Crystal, Space group, Case, Theory, Result
Ba2CaSrNb2O9, P-3m1, -, DFT-HSE06, formation energy per atom -2.93 eV atom⁻¹
Ga2BP3, Cmc2_1, -, DFT-r2SCAN, static dielectric constant ε_0 11.0
Hf2WIn, P4/mmm, -, DFT-r2SCAN, formation energy per atom -0.19 eV atom⁻¹
V3W5, Im-3m, -, DFT (LDA), incompressibility 292 GPa
Pb5Si3, Cm, -, DFT-r2SCAN, average volume per atom 32.7 Å^3/atom
B3N2P, C222, -, DFT-PBEsol, hole effective mass (harmonic mean over directions) 0.380 m_0; arithmetic mean of the Voigt and Reuss shear moduli 247.2 GPa; isotropic Young's modulus in the Voigt–Reuss–Hill (VRH) scheme 567.4 GPa; ν_H 0.148; Vickers hardness H_V from an empirical formula 37.33 GPa
AgCu, P4/mmm, -, DFT-HSE06, theoretical band gap 0.00 eV
CaH2, Fm-3m, -, DFT-r2SCAN, arithmetic mean of the Voigt and Reuss shear moduli 34.20 GPa; isotropic Young's modulus in the Voigt–Reuss–Hill (VRH) scheme 82.16 GPa; second-order elastic constant C11 99.37 GPa; second-order elastic constant C12 19.02 GPa; second-order elastic constant C44 30.71 GPa; frequency of the highest optical mode at Γ in the computed cell 1129 1/cm
NiPtSb2, P-3m1, -, HSEsol, average volume per atom 18.2 Å^3/atom
Pt5S3Se5Te2, P3m1, at p = 2 GPa, optB88-vdW, DOS within ~0.4 eV of E_F 0.292 states/eV per atom
Ti2W4CN5, P3m1, -, DFT-PBEsol, DOS within ~0.4 eV of E_F 0.425 states/eV per atom
ZrNiSi4, R-3m, -, DFT-r2SCAN, incompressibility 139 GPa